First-principles data

| Compound | Symmetry | Case | Functional | Bulk modulus [GPa] |
|---|---|---|---|---|
| Zn8S3Se3Te2 | P3m1 | - | Stillinger-Weber (force field) | 90 |
| Al3PAs2 | P3m1 | - | revPBE | 70 |
| hafnium monosilicide | Cmmm | cell parameters taken from TiSi | PET-OMAD-S (machine-learned potential) | 249 |
| Cd5Mg3Te8 | Cm | - | PET-OMAD-S (machine-learned potential) | 38 |